Calculated properties

Within r2SCAN, Pb3CdTe2S2 in Pmmm (remark: doubtful: the cell and its end members may not have kept one structure) is found to have an enthalpy of mixing ΔH_mix from the Pmmm end members Pb3CdS4 and Pb3CdTe4 of 116.2 meV/atom.